Relaxed structures from a DFT study of O on N's site near the interface of Al2O3 on GaN(0001)

They can include metastable forms and reference structures, such as a clean host or a free molecule. Learned potentials proposed many of the starting structures, and made any amorphous part.

A periodic cell (Al52Ga75H4N74O80, charge -1), relaxed in HSE06:
285
Lattice="11.4785 0 0 -0.4415 11.47 0 -0.3313 -0.3754 23.6772" pbc="T T T"
N 7.855 5.472 0.001
N 0.788 10.066 0.044
N 8.763 2.418 0.055
N 2.512 3.991 0.081
N 10.947 4.771 0.128
N 6.536 0.154 0.232
N 0.336 1.668 0.198
N 4.747 6.25 0.163
N 6.963 8.535 0.153
N 3.903 9.347 0.197
N 1.682 7.046 0.271
N 10.039 7.811 0.294
N 9.156 10.868 0.281
Ga 7.34 3.683 0.578
Ga 5.153 1.467 0.665
Ga 2.152 2.18 0.71
Ga 4.306 4.454 0.74
Ga 8.3 0.72 0.846
Ga 10.467 2.992 0.765
Ga 1.211 5.228 0.82
Ga 9.551 5.977 0.818
Ga 6.564 6.719 0.783
Ga 3.484 7.552 0.835
Ga 0.332 8.335 0.849
Ga 5.671 9.807 0.839
Ga 2.54 10.609 0.751
Ga 10.962 11.321 0.808
Ga 8.683 9.065 0.893
N 7.351 3.578 2.488
N 5.163 1.412 2.649
N 2.107 2.193 2.678
N 10.497 2.965 2.715
N 4.3 4.482 2.701
N 6.548 6.747 2.729
N 2.534 10.605 2.714
N 10.951 11.365 2.748
N 8.293 0.661 2.77
N 1.213 5.252 2.76
N 9.576 5.988 2.755
N 3.441 7.545 2.772
N 0.342 8.315 2.782
N 8.723 9.072 2.816
N 5.652 9.832 2.772
Ga 3.425 0.924 3.346
Ga 8.707 2.477 3.342
Ga 5.642 3.197 3.3
Ga 6.508 0.176 3.358
Ga 0.344 1.696 3.362
Ga 2.548 3.972 3.363
Ga 10.906 4.75 3.397
Ga 7.784 5.291 3.448
Ga 4.793 6.257 3.366
Ga 1.67 7.032 3.403
Ga 10.036 7.762 3.396
Ga 6.96 8.522 3.407
Ga 3.871 9.344 3.379
Ga 0.789 10.1 3.408
Ga 9.175 10.866 3.407
N 6.519 0.202 5.311
N 3.427 0.943 5.307
N 0.353 1.708 5.322
N 8.758 2.465 5.306
N 5.626 3.23 5.267
N 2.547 3.996 5.324
N 4.776 6.309 5.332
N 3.869 9.365 5.334
N 10.941 4.771 5.363
N 1.666 7.051 5.356
N 10.083 7.837 5.354
N 6.966 8.623 5.357
N 0.792 10.125 5.353
N 9.188 10.886 5.357
Ga 7.446 3.887 5.734
Ga 5.196 1.475 5.945
Ga 4.332 4.507 5.927
Ga 11.391 -0.067 5.995
Ga 8.29 0.706 5.961
Ga 2.111 2.212 5.975
Ga 10.502 2.975 5.979
Ga 1.24 5.263 6.001
Ga 3.428 7.578 5.966
Ga 0.362 8.35 5.999
Ga 8.75 9.104 5.994
Ga 5.634 9.908 5.962
Ga 2.551 10.646 5.981
O 7.919 5.781 6.122
Ga 9.744 6.101 6.095
Ga 6.458 6.922 6.072
N 7.42 3.754 7.831
N 8.299 0.689 7.919
N 5.178 1.479 7.896
N 2.102 2.218 7.94
N 10.53 2.973 7.945
N 4.322 4.537 7.876
N 3.413 7.6 7.918
N 8.769 9.109 7.948
N 5.63 9.922 7.914
N 2.542 10.653 7.932
N -0.068 -0.076 7.955
N 1.243 5.273 7.976
N 9.712 6.065 8.03
N 6.471 6.906 8.007
N 0.36 8.347 7.956
Ga 7.854 5.566 8.434
Ga 8.724 2.498 8.506
Ga 5.673 3.269 8.475
Ga 2.592 3.991 8.549
Ga 4.737 6.322 8.535
Ga 3.869 9.387 8.547
Ga 6.515 0.239 8.554
Ga 3.435 0.957 8.582
Ga 0.352 1.689 8.629
Ga 10.944 4.751 8.625
Ga 1.673 7.076 8.59
Ga 10.09 7.836 8.639
Ga 6.975 8.675 8.561
Ga 0.803 10.112 8.62
Ga 9.198 10.907 8.582
N 5.64 3.282 10.418
N 6.492 0.275 10.507
N 3.406 0.949 10.542
N 8.745 2.488 10.459
N 2.607 3.991 10.516
N 7.822 5.564 10.48
N 4.768 6.336 10.452
N 6.998 8.711 10.486
N 3.86 9.397 10.492
N 9.225 10.915 10.535
N 0.352 1.653 10.633
N 10.895 4.753 10.593
N 1.698 7.049 10.58
N 10.08 7.795 10.584
N 0.814 10.041 10.589
Ga 7.401 3.76 11.029
Ga 1.237 5.232 11.026
Ga 6.524 6.889 11.048
Ga 10.474 2.941 11.146
Ga 4.384 4.567 11.082
Ga 3.49 7.611 11.104
Ga 8.779 9.146 11.118
Ga 5.636 9.955 11.075
Ga 8.287 0.714 11.154
Ga 5.158 1.554 11.156
Ga 2.128 2.232 11.207
Ga 2.548 10.639 11.21
Ga -0.06 -0.18 11.299
Ga 9.529 6.039 11.25
Ga 0.349 8.261 11.278
H 8.337 0.69 12.697
O 6.584 7.395 12.829
O 4.807 1.95 12.934
O 7.316 3.393 12.864
O 4.753 4.781 12.939
O 1.112 5.035 12.858
O 3.877 7.528 12.907
O 9.075 8.982 12.947
O 5.338 10.007 12.891
O 1.84 2.464 13.053
O 10.393 3.003 13.089
O 9.031 6.148 13.133
O -0.241 10.711 13.098
O 2.561 10.849 13.103
O 0.235 7.863 13.189
Al 5.604 3.314 13.742
Al 8.14 7.679 13.655
Al 0.507 3.591 13.792
Al 5.303 8.387 13.807
Al 8.714 2.906 13.879
Al 4.028 6.086 13.922
Al 4.167 10.89 13.945
Al 0.837 6.381 13.955
Al 10.574 9.209 14.078
Al 1.131 11.147 14.311
Al 2.833 2.406 14.542
O 8.647 1.334 14.755
O -0.298 5.237 14.831
O 2.431 6.202 14.771
Al 9.33 5.741 14.907
O 6.971 8.621 14.854
O 5.517 0.478 15.014
O 4.122 3.574 15.019
O 4.257 9.422 14.982
O 5.089 6.869 15.062
O 9.645 7.624 15.112
O 0.409 0.794 15.167
O 3.027 0.754 15.237
O 6.656 2.978 15.221
O 8.967 4.024 15.177
O 0.712 9.642 15.247
O 9.449 10.25 15.229
Al 10.139 0.506 15.363
O 1.345 3.15 15.367
Al 7.013 1.174 15.587
O 7.522 5.94 15.67
Al 7.967 9.636 15.939
Al 6.503 7.324 16.125
Al 7.461 4.219 16.294
Al 4.489 0.838 16.506
Al 2.418 6.478 16.52
O 7.244 11.086 16.544
Al 0.618 1.965 16.637
Al -0.173 5.052 16.632
Al 4.347 3.944 16.745
Al 4.067 9.149 16.666
O 10.325 1.426 16.843
O 2.579 8.208 16.844
O 0.747 6.47 16.908
Al 0.976 9.099 16.895
O 9.722 5.821 16.964
Al 9.616 7.603 17.019
O 7.97 8.273 17.082
O 6.144 1.431 17.203
O 3.809 2.354 17.307
O 5.922 4.503 17.386
O 3.234 5.205 17.418
O 5.325 8.049 17.354
O 10.772 8.885 17.439
O -0.034 3.538 17.507
O 3.974 10.745 17.46
O 8.508 3.81 17.77
Al 9.565 2.452 18.023
Al 7.142 0.353 18.068
O 1.49 1.381 18.123
O 1.552 9.844 18.477
O 8.493 1.173 18.742
Al 9.059 5.351 18.695
Al 3.289 2.313 18.997
O 9.697 7.221 19.003
Al 5.064 7.674 19.069
Al 10.264 9.28 19.122
Al 1.522 -0.036 19.208
Al 5.886 4.637 19.22
O 5.901 10.789 19.249
O 2.118 3.675 19.338
O 8.673 10.104 19.347
O -0.638 10.999 19.303
Al 0.298 3.463 19.387
O 10.708 4.959 19.432
Al 2.924 5.309 19.378
O 4.639 6.01 19.419
O 3.737 8.806 19.419
Al 4.081 10.642 19.359
O 10.555 2.184 19.503
O 1.673 6.636 19.464
O 3.38 0.583 19.592
Al 9.855 0.48 19.662
O 4.79 3.271 19.677
O 7.537 5.204 19.698
Al 1.937 8.438 19.657
Al -0.199 6.656 19.816
O 6.485 8.095 19.942
Al 7.106 9.682 19.872
O 0.113 8.489 20.083
O 1.567 -0.302 21.135
O 6.738 2.11 21.316
O 0.527 3.625 21.306
O 3.045 5.116 21.301
O 3.963 10.609 21.323
O 9.315 0.601 21.386
O 3.36 2.263 21.513
Al 5.227 2.932 21.548
O 5.802 4.774 21.5
O 2.035 8.64 21.475
O 8.969 3.85 21.562
O 10.775 6.305 21.553
O 7.239 9.747 21.637
Al 3.143 0.439 21.681
Al 7.603 5.123 21.651
O 8.018 6.917 21.716
O 4.822 7.634 21.743
O 10.024 9.245 21.736
Al 0.47 9.574 21.775
Al 8.357 2.119 21.863
Al 2.222 3.631 21.873
Al 10.601 4.511 21.932
Al 6.628 8.058 21.898
Al 4.475 5.885 21.984
Al 3.657 8.993 22.023
Al 9.623 7.51 22.15
Al 8.764 10.462 22.143
H 6.243 -0.262 22.892
H -0.017 1.268 22.857
H 1.347 6.697 22.931
N 3.08 0.493 23.649
N 5.219 2.842 23.582

A periodic cell (Al52Ga75H4N74O80, charge -1), relaxed in HSE06:
285
Lattice="11.4785 0 0 -0.4415 11.47 0 -0.3313 -0.3754 23.6772" pbc="T T T"
N 7.862 5.5 0.03
N 0.794 10.09 0.022
N 8.743 2.457 0.096
N 2.525 4.006 0.064
N 10.957 4.788 0.111
N 6.962 8.559 0.139
N 6.54 0.175 0.219
N 0.338 1.689 0.177
N 4.747 6.269 0.153
N 1.685 7.065 0.241
N 3.906 9.368 0.176
N 10.047 7.837 0.276
N 9.158 10.892 0.269
Ga 7.352 3.734 0.65
Ga 5.159 1.485 0.662
Ga 2.158 2.195 0.694
Ga 4.309 4.471 0.737
Ga 2.544 10.63 0.734
Ga 8.3 0.733 0.841
Ga 10.478 3.009 0.758
Ga 1.227 5.246 0.792
Ga 9.583 6.008 0.784
Ga 6.551 6.757 0.753
Ga 3.48 7.577 0.81
Ga 0.345 8.361 0.824
Ga 5.668 9.833 0.82
Ga 10.968 11.341 0.789
Ga 8.686 9.088 0.873
N 5.185 1.446 2.65
N 2.113 2.204 2.661
N 10.503 2.975 2.708
N 7.393 3.727 2.663
N 4.306 4.494 2.698
N 1.227 5.267 2.732
N 9.611 6.019 2.747
N 6.529 6.792 2.727
N 3.438 7.567 2.746
N 2.541 10.625 2.697
N 10.954 11.377 2.729
N 8.288 0.695 2.767
N 0.353 8.334 2.758
N 8.723 9.095 2.795
N 5.648 9.859 2.754
Ga 3.432 0.939 3.336
Ga 5.632 3.217 3.321
Ga 7.839 5.497 3.274
Ga 4.756 6.273 3.349
Ga 6.508 0.191 3.362
Ga 0.356 1.699 3.354
Ga 8.732 2.484 3.36
Ga 2.548 3.977 3.353
Ga 10.945 4.747 3.377
Ga 1.672 7.047 3.388
Ga 10.059 7.812 3.381
Ga 6.959 8.578 3.396
Ga 3.868 9.361 3.368
Ga 0.797 10.117 3.396
Ga 9.182 10.889 3.393
N 6.521 0.185 5.313
N 3.425 0.936 5.297
N 0.348 1.694 5.313
N 8.744 2.476 5.319
N 5.646 3.23 5.286
N 2.545 3.982 5.313
N 10.939 4.746 5.333
O 7.851 5.518 5.303
N 4.764 6.286 5.306
N 1.662 7.042 5.337
N 10.058 7.807 5.334
N 6.972 8.585 5.341
N 3.869 9.356 5.321
N 0.785 10.108 5.341
N 9.188 10.879 5.341
Ga 5.181 1.443 5.949
Ga 4.312 4.498 5.933
Ga 11.393 -0.082 5.994
Ga 8.292 0.674 5.964
Ga 2.105 2.201 5.974
Ga 10.514 2.959 5.985
Ga 7.392 3.675 5.971
Ga 1.235 5.258 5.988
Ga 9.678 6.042 5.991
Ga 6.483 6.841 5.972
Ga 3.425 7.571 5.953
Ga 0.351 8.329 5.988
Ga 8.748 9.096 5.981
Ga 5.631 9.879 5.96
Ga 2.545 10.631 5.974
N 8.292 0.673 7.919
N 5.175 1.454 7.898
N 2.097 2.2 7.938
N 10.518 2.953 7.946
N 7.412 3.748 7.9
N 4.31 4.513 7.877
N 9.604 6.022 7.919
N 6.541 6.814 7.896
N 3.425 7.575 7.905
N 0.345 8.315 7.944
N 8.764 9.094 7.931
N 5.631 9.884 7.909
N 2.533 10.63 7.926
N -0.074 -0.093 7.952
N 1.215 5.261 7.961
Ga 8.741 2.453 8.547
Ga 5.627 3.236 8.513
Ga 2.566 3.977 8.548
Ga 4.76 6.299 8.498
Ga 6.979 8.626 8.524
Ga 3.863 9.365 8.543
Ga 6.511 0.207 8.559
Ga 3.421 0.932 8.586
Ga 0.352 1.67 8.634
Ga 10.909 4.744 8.589
Ga 7.842 5.531 8.565
Ga 1.674 7.056 8.581
Ga 10.067 7.796 8.595
Ga 0.791 10.086 8.617
Ga 9.196 10.885 8.582
N 5.631 3.258 10.44
N 4.782 6.322 10.421
N 6.486 0.252 10.51
N 3.399 0.927 10.546
N 8.74 2.458 10.483
N 2.601 3.976 10.513
N 7.814 5.536 10.525
N 10.07 7.755 10.549
N 6.989 8.671 10.455
N 3.853 9.378 10.487
N 9.218 10.889 10.532
N 0.345 1.635 10.636
N 10.874 4.745 10.565
N 1.698 7.029 10.57
N 0.804 10.019 10.586
Ga 1.223 5.216 11.009
Ga 10.475 2.929 11.148
Ga 7.392 3.721 11.055
Ga 4.374 4.559 11.078
Ga 6.512 6.876 11.071
Ga 3.489 7.589 11.088
Ga 8.775 9.113 11.094
Ga 5.63 9.927 11.063
Ga 8.281 0.674 11.171
Ga 5.144 1.525 11.173
Ga 2.121 2.215 11.206
Ga 2.538 10.616 11.212
Ga 9.535 6.022 11.278
Ga 0.341 8.237 11.258
Ga -0.508 11.272 11.299
H 8.313 0.642 12.713
O 1.095 5.027 12.845
O 6.586 7.393 12.838
O 4.792 1.944 12.949
O 7.312 3.375 12.882
O 4.763 4.78 12.931
O 3.886 7.513 12.893
O 9.077 8.967 12.929
O 5.336 9.996 12.883
O 1.838 2.458 13.052
O 10.392 3.002 13.094
O 9.025 6.14 13.145
O -0.244 10.707 13.101
O 2.559 10.843 13.106
O 0.224 7.856 13.179
Al 5.599 3.311 13.748
Al 8.143 7.679 13.662
Al 0.51 3.584 13.789
Al 5.298 8.383 13.805
Al 8.722 2.907 13.887
Al 4.028 6.078 13.919
Al 0.832 6.376 13.941
Al 4.169 10.887 13.94
Al 10.573 9.206 14.067
Al 1.13 11.143 14.307
Al 2.84 2.404 14.532
O 8.648 1.336 14.755
O -0.297 5.241 14.832
O 2.426 6.202 14.762
Al 9.331 5.743 14.918
O 6.969 8.623 14.855
O 5.524 0.471 15.013
O 4.118 3.588 15.011
O 4.255 9.419 14.977
O 5.084 6.866 15.062
O 9.639 7.629 15.112
O 0.413 0.791 15.168
O 3.033 0.758 15.238
O 6.648 2.979 15.231
O 8.965 4.025 15.184
O 0.712 9.637 15.242
O 9.446 10.25 15.218
Al 10.142 0.506 15.361
O 1.35 3.15 15.363
Al 7.015 1.175 15.586
O 7.522 5.944 15.674
Al 7.967 9.639 15.937
Al 6.501 7.327 16.123
Al 7.459 4.223 16.294
Al 4.492 0.842 16.501
Al 2.417 6.486 16.51
O 7.252 11.092 16.545
Al 0.623 1.969 16.63
Al -0.167 5.06 16.629
Al 4.347 3.955 16.736
Al 4.066 9.154 16.663
O 10.327 1.437 16.835
O 2.579 8.214 16.844
O 0.749 6.478 16.912
Al 0.974 9.105 16.891
O 9.726 5.827 16.961
Al 9.615 7.611 17.022
O 7.968 8.28 17.084
O 6.145 1.431 17.202
O 3.817 2.365 17.3
O 5.325 8.055 17.35
O 5.922 4.514 17.38
O 3.236 5.216 17.414
O 10.769 8.896 17.438
O -0.028 3.547 17.503
O 3.974 10.751 17.456
O 8.507 3.82 17.773
Al 9.57 2.463 18.017
Al 7.15 0.362 18.066
O 1.491 1.393 18.116
O 1.551 9.858 18.47
O 8.497 1.187 18.74
Al 9.063 5.358 18.693
Al 3.311 2.329 18.992
O 9.696 7.221 18.998
Al 5.067 7.684 19.065
Al 10.269 9.305 19.119
Al 1.527 -0.018 19.202
Al 5.893 4.646 19.207
O 5.906 10.796 19.241
O 2.132 3.681 19.338
O 8.678 10.123 19.345
O -0.636 11.02 19.309
Al 0.309 3.467 19.378
O 10.711 4.962 19.436
Al 2.928 5.322 19.369
O 4.647 6.018 19.417
O 3.741 8.817 19.411
Al 4.087 10.655 19.351
O 10.558 2.198 19.499
O 1.677 6.647 19.457
O 3.39 0.603 19.588
Al 1.94 8.45 19.645
Al 9.857 0.503 19.669
O 4.808 3.282 19.675
O 7.539 5.211 19.699
Al -0.195 6.666 19.805
O 6.493 8.103 19.933
Al 7.112 9.692 19.861
O 0.114 8.5 20.071
O 1.58 -0.281 21.124
O 6.736 2.109 21.33
O 0.536 3.63 21.296
O 3.048 5.133 21.289
O 3.973 10.624 21.308
O 9.312 0.63 21.396
O 3.394 2.284 21.523
O 5.808 4.783 21.515
O 10.778 6.319 21.542
O 2.038 8.657 21.459
Al 5.24 2.949 21.556
O 8.965 3.862 21.572
Al 7.605 5.135 21.645
O 7.243 9.76 21.626
Al 3.16 0.456 21.669
O 8.019 6.925 21.716
O 4.825 7.647 21.729
O 10.025 9.265 21.72
Al 0.476 9.596 21.759
Al 8.347 2.139 21.89
Al 2.233 3.644 21.857
Al 10.609 4.522 21.909
Al 6.63 8.073 21.883
Al 4.476 5.9 21.971
Al 3.661 9.009 22.003
Al 9.628 7.529 22.129
Al 8.765 10.48 22.131
H -0.014 1.292 22.835
H 6.244 -0.234 22.878
H 1.352 6.717 22.9
N 3.093 0.513 23.635
N 5.255 2.868 23.627

A periodic cell (Al52Ga75H4N74O80, net moment 1 μB), relaxed in HSE06:
285
Lattice="11.4785 0 0 -0.4415 11.47 0 -0.3313 -0.3754 23.6772" pbc="T T T"
N 7.86 5.5 0.049
N 0.793 10.09 0.033
N 8.74 2.458 0.11
N 2.524 4.006 0.074
N 10.954 4.788 0.12
N 6.538 0.174 0.231
N 0.336 1.69 0.189
N 4.746 6.269 0.167
N 6.961 8.558 0.151
N 3.904 9.368 0.183
N 1.683 7.065 0.251
N 10.045 7.835 0.289
N 9.155 10.892 0.277
Ga 5.157 1.484 0.668
Ga 2.158 2.196 0.698
Ga 7.351 3.734 0.657
Ga 4.308 4.471 0.744
Ga 2.543 10.63 0.738
Ga 8.299 0.731 0.846
Ga 10.477 3.01 0.764
Ga 1.226 5.245 0.796
Ga 9.582 6.007 0.79
Ga 6.55 6.757 0.76
Ga 3.478 7.578 0.815
Ga 0.343 8.361 0.829
Ga 5.665 9.832 0.823
Ga 10.967 11.34 0.794
Ga 8.684 9.088 0.878
N 5.184 1.445 2.661
N 2.112 2.204 2.669
N 10.503 2.975 2.717
N 7.394 3.727 2.68
N 4.305 4.493 2.709
N 1.226 5.267 2.74
N 6.529 6.791 2.74
N 2.54 10.625 2.704
N 10.954 11.377 2.736
N 8.288 0.695 2.775
N 9.611 6.018 2.76
N 3.437 7.567 2.754
N 0.353 8.334 2.766
N 8.723 9.096 2.803
N 5.648 9.858 2.761
Ga 3.431 0.938 3.339
Ga 5.631 3.216 3.325
Ga 7.839 5.498 3.272
Ga 6.507 0.19 3.364
Ga 0.356 1.699 3.357
Ga 8.733 2.483 3.364
Ga 2.546 3.977 3.357
Ga 10.947 4.746 3.381
Ga 4.754 6.273 3.351
Ga 1.671 7.047 3.391
Ga 10.06 7.814 3.384
Ga 6.958 8.579 3.399
Ga 3.867 9.361 3.371
Ga 0.797 10.117 3.399
Ga 9.182 10.889 3.395
N 6.521 0.186 5.316
N 3.424 0.937 5.301
N 0.348 1.694 5.317
N 8.744 2.479 5.323
N 5.646 3.233 5.29
N 2.541 3.983 5.317
N 10.936 4.747 5.338
O 7.85 5.518 5.309
N 4.765 6.285 5.309
N 1.662 7.041 5.341
N 10.056 7.807 5.337
N 6.974 8.585 5.344
N 3.869 9.356 5.324
N 0.785 10.108 5.344
N 9.188 10.882 5.345
Ga 4.309 4.498 5.935
Ga -0.085 -0.082 5.997
Ga 8.292 0.675 5.966
Ga 5.181 1.443 5.951
Ga 2.104 2.2 5.978
Ga 10.516 2.958 5.989
Ga 7.39 3.672 5.973
Ga 1.234 5.259 5.992
Ga 9.682 6.044 5.994
Ga 6.479 6.845 5.974
Ga 3.425 7.571 5.956
Ga 0.352 8.328 5.991
Ga 8.749 9.099 5.983
Ga 5.631 9.879 5.962
Ga 2.545 10.631 5.978
N 8.294 0.673 7.917
N 5.176 1.454 7.897
N 2.097 2.2 7.939
N 10.52 2.953 7.945
N 7.414 3.748 7.897
N 4.311 4.513 7.876
N 9.603 6.021 7.917
N 6.544 6.811 7.893
N 3.427 7.574 7.904
N 0.346 8.313 7.943
N 8.766 9.093 7.929
N 5.633 9.882 7.907
N 2.534 10.629 7.926
N -0.073 -0.094 7.953
N 1.215 5.261 7.962
Ga 8.743 2.452 8.548
Ga 5.628 3.236 8.513
Ga 4.762 6.298 8.5
Ga 6.981 8.625 8.525
Ga 3.863 9.365 8.545
Ga 6.513 0.205 8.559
Ga 3.422 0.932 8.589
Ga 0.353 1.669 8.638
Ga 2.567 3.977 8.552
Ga 10.909 4.744 8.592
Ga 7.843 5.53 8.569
Ga 1.676 7.056 8.583
Ga 10.068 7.796 8.597
Ga 0.792 10.085 8.62
Ga 9.197 10.884 8.585
N 5.634 3.259 10.434
N 4.785 6.321 10.418
N 6.489 0.251 10.505
N 3.4 0.929 10.545
N 8.741 2.46 10.479
N 2.601 3.978 10.512
N 7.815 5.536 10.522
N 10.071 7.754 10.546
N 6.991 8.669 10.452
N 3.854 9.378 10.485
N 9.22 10.888 10.531
N 0.346 1.637 10.635
N 10.875 4.746 10.561
N 1.7 7.031 10.566
N 0.804 10.019 10.585
Ga 1.225 5.218 11.012
Ga 7.393 3.721 11.057
Ga 4.377 4.558 11.08
Ga 6.514 6.874 11.076
Ga 3.492 7.59 11.09
Ga 8.776 9.112 11.098
Ga 5.632 9.926 11.065
Ga 8.282 0.676 11.171
Ga 5.149 1.523 11.17
Ga 2.124 2.216 11.213
Ga 10.476 2.93 11.151
Ga 2.54 10.616 11.215
Ga 9.536 6.023 11.282
Ga 0.342 8.238 11.261
Ga -0.507 11.272 11.303
H 8.321 0.647 12.711
O 1.093 5.032 12.843
O 6.592 7.394 12.838
O 4.805 1.936 12.941
O 7.315 3.375 12.879
O 4.764 4.777 12.927
O 3.891 7.51 12.889
O 9.082 8.966 12.927
O 5.336 9.996 12.881
O 1.837 2.463 13.054
O 10.392 3.006 13.088
O 9.031 6.139 13.14
O -0.242 10.71 13.1
O 2.56 10.841 13.103
O 0.228 7.856 13.172
Al 5.599 3.305 13.748
Al 8.148 7.679 13.668
Al 0.506 3.592 13.794
Al 5.302 8.384 13.809
Al 8.72 2.905 13.89
Al 4.033 6.076 13.919
Al 0.836 6.38 13.946
Al 4.17 10.89 13.941
Al 10.576 9.209 14.072
Al 1.132 11.142 14.315
Al 2.831 2.404 14.542
O 8.652 1.334 14.756
O -0.294 5.237 14.831
O 2.431 6.201 14.761
Al 9.334 5.741 14.919
O 6.971 8.624 14.855
O 5.527 0.472 15.014
O 4.118 3.585 15.007
O 4.257 9.421 14.977
O 5.088 6.866 15.061
O 9.64 7.626 15.109
O 0.416 0.788 15.179
O 3.035 0.753 15.233
O 6.652 2.978 15.227
O 8.969 4.023 15.185
O 0.709 9.631 15.241
O 9.447 10.25 15.219
Al 10.144 0.506 15.369
O 1.346 3.15 15.367
Al 7.019 1.174 15.589
O 7.527 5.946 15.67
Al 7.967 9.641 15.94
Al 6.504 7.327 16.126
Al 7.461 4.223 16.293
Al 4.496 0.841 16.501
Al 2.423 6.49 16.509
Al 0.621 1.974 16.64
Al -0.162 5.064 16.631
O 7.256 11.094 16.551
Al 4.345 3.956 16.733
Al 4.069 9.158 16.664
O 10.326 1.443 16.841
O 2.585 8.216 16.846
O 0.749 6.492 16.896
Al 0.974 9.095 16.892
O 9.73 5.826 16.965
Al 9.614 7.609 17.025
O 7.969 8.28 17.085
O 6.147 1.434 17.203
O 3.815 2.365 17.294
O 5.92 4.516 17.374
O 3.232 5.215 17.416
O 5.327 8.055 17.352
O 10.766 8.896 17.44
O -0.02 3.556 17.513
O 3.975 10.753 17.461
O 8.505 3.822 17.776
Al 9.563 2.463 18.026
Al 7.148 0.363 18.07
O 1.499 1.4 18.128
O 1.549 9.855 18.474
Al 9.06 5.358 18.699
O 8.494 1.186 18.75
Al 3.296 2.324 18.98
O 9.694 7.218 19.004
Al 5.067 7.683 19.067
Al 10.27 9.308 19.119
Al 1.527 -0.02 19.208
Al 5.889 4.642 19.198
O 5.905 10.796 19.247
O -0.636 11.024 19.311
Al 0.306 3.469 19.386
O 2.13 3.681 19.354
Al 2.926 5.323 19.374
O 4.646 6.016 19.422
O 3.741 8.816 19.424
O 8.68 10.122 19.364
Al 4.087 10.655 19.356
O 10.555 2.2 19.505
O 10.703 4.959 19.456
O 1.67 6.646 19.46
O 3.389 0.604 19.599
Al 1.937 8.45 19.65
Al 9.856 0.504 19.678
O 4.803 3.281 19.677
O 7.532 5.206 19.707
Al -0.201 6.668 19.815
O 6.49 8.103 19.943
Al 7.109 9.692 19.869
O 0.109 8.503 20.08
O 1.578 -0.281 21.134
O 6.731 2.105 21.348
O 0.534 3.626 21.31
O 3.045 5.136 21.301
O 3.973 10.624 21.319
O 9.312 0.632 21.409
O 3.4 2.286 21.544
O 5.804 4.779 21.536
O 2.035 8.654 21.468
Al 5.235 2.949 21.554
O 8.959 3.862 21.587
Al 7.599 5.132 21.645
O 10.777 6.321 21.556
O 7.239 9.759 21.637
Al 3.16 0.457 21.671
O 8.015 6.921 21.729
O 4.825 7.645 21.744
O 10.024 9.263 21.74
Al 0.473 9.594 21.763
Al 8.344 2.138 21.899
Al 2.233 3.644 21.86
Al 10.605 4.523 21.91
Al 6.627 8.071 21.888
Al 4.475 5.899 21.98
Al 3.659 9.008 22.005
Al 9.624 7.528 22.139
Al 8.763 10.479 22.136
H -0.016 1.293 22.847
H 6.243 -0.233 22.889
H 1.348 6.718 22.91
N 3.091 0.513 23.646
N 5.255 2.867 23.649
